1. clean Si(001)-2×1, calculated in a cell of four dimers, reaction Si2H6(g) → Si2H5* + H* (dissociative adsorption) at the two atoms of one dimer (bare Si and bare Si), 1.18 nm² cell: transition-state theory on HSE06-D3(BJ)//r2SCAN+rVV10 (remark: r2SCAN+rVV10 missed its lab check on barriers) log10 of the number of barrier crossings per second per free site from the gas at 1 Torr, 600 °C 4.4, log10 of the number of barrier crossings per second per free site from the gas at 1 Torr, 800 °C 3.9, log10 of the number of barrier crossings per second per free site from the gas at 1 Torr, 1000 °C 3.6, lg(k/s⁻¹), adsorbed state → TS, at 400 °C 11.1, lg(k/s⁻¹), adsorbed state → TS, at 600 °C 11.3, lg(k/s⁻¹), adsorbed state → TS, at 800 °C 11.4
2. amorphous SiO2 with a surface OH density of 4.1 nm⁻², etch step (*O)SiF3 + PF3(g) → *OPF2 + SiF4(g) (PF3 breaking the last Si-O back bond; once the site has reacted with 2 HF), four-coordinate Si site, Si-F = 1.56/1.57/1.57 Å and Si-O = 1.60 Å in the initial state, 1.60 Å bond dissociates, 1.45 nm² periodic cell: transition-state theory on rev-vdW-DF2//r2SCAN+rVV10 (remark: r2SCAN+rVV10 missed its lab check on barriers; a higher saddle may lie on the way; one patch of a glass that a learned potential made; one site of one small amorphous model; the surface is metastable, as it has a lower form) decadic logarithm of the barrier-crossing frequency per vacant site in s⁻¹ from the gas at 1 Torr and 25 °C -21.8, decadic logarithm of the barrier-crossing frequency per vacant site in s⁻¹ from the gas at 1 Torr and 250 °C -12.2, decadic logarithm of the barrier-crossing frequency per vacant site in s⁻¹ from the gas at 1 Torr and 600 °C -6.9, log₁₀[k(25 °C)/s⁻¹] for reaction from the adsorbed complex -14.7, log₁₀[k(250 °C)/s⁻¹] for reaction from the adsorbed complex -3.5, log₁₀[k(600 °C)/s⁻¹] for reaction from the adsorbed complex 2.5